Within DFT (PBEsol), the point defect Bi_Sc (8-fold site) in Sc5Si3 (P6_3/mcm, No. 193) (3.33% Bi doping) is found to have a density of states N(E) averaged over approximately EF ± 0.4 eV of 0.704 states/eV per atom.
Within BEEF-vdW, the neutral point defect V_Ba in BaPt2As2 (I4/mmm, No. 139) (25-site supercell) is found to have a density of states N(E) averaged over approximately EF ± 0.4 eV of 0.403 states/eV per atom.
Sr2AsCl (R-3m, No. 166) was studied in PBEsol+D3(BJ), where its mean atomic volume equals 28.8 Å^3/atom.
A neutral O interstitial in CdS (R3m) (40-atom cell, S-rich) was studied in DFT (PBEsol), where its E_form equals 0.11 eV.
The point defect Pt_Fe in Fe2Al3Si (Fd-3m, No. 227) (on 1 of 8 sublattice sites) was studied in optB88-vdW (remark: doubtful: it includes the strain energy of another functional's geometry), where its substitutional energy equals -0.57 eV.
Within DFT (PBEsol), the neutral point defect Y_La in La3Y3ScSe8 (R-3m, No. 166) (30-site supercell) is found to have a density of states N(E) averaged over approximately EF ± 0.4 eV of 0.501 states/eV per atom.
Within HSE03, Lu2SnGeO7 (Imma) (remark: doubtful: it includes the strain energy of another functional's geometry) is found to have a mixing enthalpy with respect to Fd-3m Lu2Sn2O7 and Fd-3m Lu2Ge2O7 of 3.511 meV/atom.
Pd2SnP (Pnma, No. 62) was studied in DFT (PBEsol), where its mean atomic volume equals 17.4 Å^3/atom.